DFT (PBEsol) gives SnS-type Ge2SSe monolayer, GeS side up and GeSe side down (diagonal-displacement phase, variable-cell relaxed) (remark: not checked against measurements) a relative energy (polar phase set to zero) of 14.96 meV per 4-atom cell.

DFT-LDA gives SnS-type Sn2SeTe monolayer, SnSe side up and SnTe side down (in a form that is relaxed from a start with the two planes slid opposite ways, and the metals close together between the chalcogens, on the polar form's lattice) (remark: not checked against measurements) a relative energy (polar phase set to zero) of 198.57 meV per 4-atom cell.